Task: estimate the anisotropic Eliashberg theory in r2SCAN result for Ti4CN3 (R-3m, No. 166).
Answer: T_c (anisotropic Eliashberg, r2SCAN, any SOC correction included) 6.4 K